Simulation summary

Task: estimate the ωB97M-V//ωB97X-D3(BJ) result for the gas-phase protolysis Rh(cod)Cp + HCl → Rh(cod)Cl + CpH (cod: 1,5-cyclooctadiene) (remark: this method missed its lab check on transition metals' reaction enthalpies).
Answer: reaction enthalpy at 298 K 80.0 kJ/mol, Gibbs energy of reaction at 100 °C and 1 bar 64.2 kJ/mol, Gibbs energy of reaction at 200 °C and 1 bar 60.0 kJ/mol, Gibbs energy of reaction at 300 °C and 1 bar 55.9 kJ/mol and Gibbs energy of reaction at 400 °C and 1 bar 51.9 kJ/mol

Q: What does CCSD(T)//PBE0-D3(BJ) give for the gas-phase reaction WHCl5 → WCl4 + HCl (remark: not checked against measurements)?
A: The reaction enthalpy at 298 K is -27.1 kJ/mol.

Task: estimate the CCSD(T)//ωB97X-D3(BJ) result for the gas-phase reaction MoOF4 + SiH3OH → Mo(OSiH3)(OH)F4 (second reactant: a molecular model of a lone silanol, in its smallest model; surface modeled: silica) (remark: not checked against measurements).
Answer: reaction enthalpy at 298 K 33.0 kJ/mol

Q: What does CCSD(T)//PBE0-D3(BJ) give for the gas-phase reaction ZnH(OtBu) → Zn + tBuOH (remark: not checked against measurements)?
A: The reaction enthalpy at 298 K is 41.7 kJ/mol.

Task: estimate the ωB97M-V//PBE0-D3(BJ) result for the gas-phase reaction Ru(allyl)2(CO)2 + NH3 → Ru(allyl)(NH2)(CO)2 + propene (remark: not checked against measurements).
Answer: reaction enthalpy at 298 K 91.1 kJ/mol, Gibbs energy of reaction at 298 K and 1 bar 77 kJ/mol, Gibbs energy of reaction at 500 K and 1 bar 67 kJ/mol and Gibbs energy of reaction at 700 K and 1 bar 58 kJ/mol

Q: What does ωB97M(2)//PBE0-D3(BJ) give for the gas-phase reaction Ga(iPr)Cl2 → GaHCl2 + propene (remark: not checked against measurements)?
A: The reaction enthalpy at 298 K is 112.3 kJ/mol.

Task: estimate the r2SCAN-D4//PBE0-D3(BJ) result for the gas-phase reaction Al(iPr-amd)(CH3)2 → Al(iPr-amd) + C2H6 (iPr-amd: N,N'-diisopropylacetamidinate) (remark: not checked against measurements).
Answer: reaction enthalpy at 298 K 207.4 kJ/mol

Q: What does CCSD(T)//PBE0-D3(BJ) give for the gas-phase reaction Al(EtCp) → Al + EtCp (remark: not checked against measurements)?
A: The reaction enthalpy at 298 K is 380.6 kJ/mol.

Task: estimate the r2SCAN-D4//PBE0-D3(BJ) result for the gas-phase reaction Al(acac)I2 → AlI2 + acac (acac: acetylacetonate) (remark: not checked against measurements).
Answer: reaction enthalpy at 298 K 545.6 kJ/mol

Task: estimate the PBE0-D3(BJ)//ωB97X-D3(BJ) result for the gas-phase ligand exchange TiBr4 + SiH(CH3)3 → TiHBr3 + SiBr(CH3)3 (remark: not checked against measurements).
Answer: reaction enthalpy at 298 K 65.9 kJ/mol

Q: What does PBE0-D3(BJ)//ωB97X-D3(BJ) give for the gas-phase oxidative addition Ru(C2H5)Cp(CO) + HCl → RuH(C2H5)CpCl(CO) (remark: the same calculation in ωB97M-V missed its lab check on transition metals' reaction enthalpies; a species has a lower, rearranged form)?
A: The reaction enthalpy at 298 K is -39.0 kJ/mol.

Q: What does PW6B95-D3(BJ)//ωB97X-D3(BJ) (ωB97X-V for some structures) give for oxygen atom transfer between Ni(PF3)3 and N2O to give NiO(PF3)3 and N2 in the gas phase (remark: the same calculation in ωB97M-V missed its lab check on transition metals' reaction enthalpies; a species has a lower, rearranged form; a species is a high-lying triplet, not what would really form)?
A: The reaction enthalpy at 298 K is -23.8 kJ/mol.